Within HSE06 hybrid DFT, a Cu3Mg3Ca(0001) slab (#176) (4.2 Å film) (remark: doubtful) is found to have a DOS within ~0.2 eV of EF of 0.375 states/eV per atom. C40 niobium disilicide was studied in r²SCAN+rVV10, where its DOS within ~0.2 eV of EF equals 0.350 states/eV per atom. Within r2SCAN meta-GGA, Ti3Co2Al (P4/mmm) is found to have a DOS within ~0.2 eV of EF of 0.690 states/eV per atom, a spin polarization near EF of 18.34 % and a largest atomic spin magnetic moment of 1.074 μB. Within r2SCAN meta-GGA, Al2PdZr2 (#127) is found to have a DOS within ~0.2 eV of EF of 0.394 states/eV per atom. a CuRh5(010) slab (#12) (3.8 Å film) was studied in HSE06 hybrid DFT, where its DOS within ~0.2 eV of EF equals 1.042 states/eV per atom. a TaGe(001) slab (#198) (12.7 Å film) was studied in MS-B86bl, where its DOS within ~0.2 eV of EF equals 0.421 states/eV per atom. Within DFT (PBEsol), a GaCr2V2Se8(110) slab (#44) (15.1 Å film) is found to have a DOS within ~0.2 eV of EF of 0.422 states/eV per atom, a spin polarization near EF of -33.84 % and a largest atomic spin magnetic moment of 2.324 μB. a Zn5ScMg4(110) slab (#123) (9.2 Å film) was studied in GAM, where its DOS within ~0.2 eV of EF equals 0.486 states/eV per atom. A (100) film of In3Ru (about 7 Å thick, with Ga for the outermost In) was studied in r2SCAN meta-GGA, where its DOS within ~0.2 eV of EF equals 0.265 states/eV per atom. a VTiAs(100) slab (#129) (5.3 Å film) was studied in HSE06 hybrid DFT, where its DOS within ~0.2 eV of EF equals 0.429 states/eV per atom. a PdPtZrMg(110) slab (#216) (13.7 Å film) was studied in rMS-RPBEl (remark: doubtful), where its DOS within ~0.2 eV of EF equals 0.628 states/eV per atom. a BiSr2F2(101) slab (#139) (15.5 Å film) was studied in HSE06 hybrid DFT, where its DOS within ~0.2 eV of EF equals 0.078 states/eV per atom. Within HSEsol, W2C (P-31m) is found to have a DOS within ~0.2 eV of EF of 0.454 states/eV per atom. The (110) surface of HfPd4Zn5 (P4/mmm) (8.7 Å film) was studied in HSE06 hybrid DFT, where its DOS within ~0.2 eV of EF equals 0.411 states/eV per atom. a La6PS5(010) slab (#12) (18.6 Å film) was studied in HSE06 hybrid DFT, where its DOS within ~0.2 eV of EF equals 0.350 states/eV per atom. Ti2NbC3 (#164) was studied in DFT (PBEsol), where its DOS within ~0.2 eV of EF equals 0.277 states/eV per atom. a GaAg2SrGe(100) slab (#107) (4.5 Å film) was studied in DFT (PBEsol), where its DOS within ~0.2 eV of EF equals 0.486 states/eV per atom. The (001) surface of Mg5In6Ga (Immm) (13.5 Å film) was studied in DFT (PBEsol) (remark: doubtful), where its DOS within ~0.2 eV of EF equals 0.432 states/eV per atom. GaCoFe (#107) was studied in BEEF-vdW, where its DOS within ~0.2 eV of EF equals 0.705 states/eV per atom, its ⟨vF⟩ equals 3.438 10⁵ m/s, its spin polarization near EF equals -42.43 % and its largest atomic spin magnetic moment equals 2.284 μB. The (100) surface of La3Fe2N3P2 (I4/mmm) (5.6 Å film) was studied in DFT (PBEsol), where its DOS within ~0.2 eV of EF equals 0.543 states/eV per atom, its spin polarization near EF equals -40.30 % and its largest atomic spin magnetic moment equals 1.632 μB. Within DFT (PBEsol), an AlIrMnNb(110) slab (#216) (6.4 Å film) is found to have a DOS within ~0.2 eV of EF of 0.687 states/eV per atom, a spin polarization near EF of -21.78 % and a largest atomic spin magnetic moment of 3.053 μB. Within DFT (PBEsol), a GeSiC(010) slab (#8) (9.9 Å film) is found to have a DOS within ~0.2 eV of EF of 0.231 states/eV per atom. BaMgGa3 (I-4m2) was studied in HSE06 hybrid DFT, where its DOS within ~0.2 eV of EF equals 0.297 states/eV per atom. Within r²SCAN+D3(BJ), a Sc2NS(11-20) slab (#194) (5.0 Å film) is found to have a DOS within ~0.2 eV of EF of 0.782 states/eV per atom.